borophosphosilicate glass (Si₂₈B₆P₄O₇₅, B:P:Si = 3:2:14), reaction P-O + H2O → P-OH + H-O of one molecule with one P-O bond, in the product formed at one bond taken as typical, 1.56 Å long, attacked P 4-fold coordinated by O, leaving O attached to 1 P and 1 Si at 147° from the bond by r²SCAN+rVV10 (remark: the glass is a bond-switching model) => Bader charge on P at the site of attack 3.78 e, Bader charge on the leaving O atom -1.53 e, Bader effective charge of the O atom originating from the molecule -1.42 e, AIM charge on the hydrogen atom being transferred 0.70 e